Calculated properties

Al17Y4Gd8Si3O45N3 (space group P1, triclinic)
functional: HSE06
theoretical smallest direct gap: 4.12 eV
theoretical E_g (with SOC): 4.11 eV